Computed values

At the r2SCAN+rVV10 level, the reaction Hf(OiPr)4 → C12H27HfO4* + H* (by C-H scission; Hf(OiPr)4 = tetraisopropoxohafnium) at a full inhibitor layer of butanethiol (bound by BuSH → C4H9* + S* + ½ H2; 2.7 per nm²) on pristine W(110) (surface cell area 1.48 nm²) (remark: an unconfirmed saddle) shows a Bader charge on the reacting W atom in the transition state of 0.39 e, a Bader charge on the reacting C atom in the transition state of -0.28 e and a Bader charge on the reacting H atom in the transition state of -0.10 e.